Fe₃RhAl₄ [P4/mmm] by DFT-r2SCAN => largest atomic moment 2.23 μB, magnetisation 0.00 T, size of the spin polarisation at Fermi level 0.00 %, lead of parallel spins over the best other order -74 meV per magnetic atom
NaMn3AlO8 [R-3m] by DFT-HSE06 => calculated least direct gap 4.25 eV, density 3.60 g/cm³, energy above competing phases 11 meV/atom
monoclinic indium(II) selenide by r2SCAN+rVV10 => volume 26.6 Å³/atom
TiW₃ [Immm] by r2SCAN+DMFT at 600 K with a fixed double counting => magnetic ions' share of the states at the poorer edge of the gap by DMFT, taken as 0 if there is no gap or a wide band sets it 0.00 %
L10 CrPt by DFT-r2SCAN => net magnetic moment 0.00 μB/atom
NiCoMoS₄ [P1] by r2SCAN+rVV10 => net magnetic moment 0.04 μB/atom
YSc2N3 [P-3m1] by DFT-HSE06 => calculated least direct gap 1.76 eV, density 4.94 g/cm³, energy above competing phases 54 meV/atom
ZnMnSe₂ [I4̄2d] by DFT-HSE06 => mean altermagnetic splitting in HSE06 0.023 eV